Calculated properties

Q: What does DFT-r2SCAN give for W self-diffusion along the Σ19 (116)[1-10] symmetric tilt grain boundary in bcc W (remark: this method missed its lab check; may depend on the cell's width)?
A: The migration barrier of the W self-interstitial (along [33-1]) is 2.93 eV.